Calculated properties

| crystal | space group | system | theory | formation energy per atom [eV atom⁻¹] |
|---|---|---|---|---|
| YAgNiB<sub>2</sub>C | I-4m2, #119 | - | r2SCAN | -0.28 |
| NbB4 | P63/mmc | - | TM | -0.25 |
| Ga<sub>6</sub>NPSb<sub>4</sub> | Pmm2, #25 | - | HSE06 | -0.15 |
| YZrB<sub>4</sub> | P6/mmm, #191 | 1/1 superlattice | TM | -0.88 |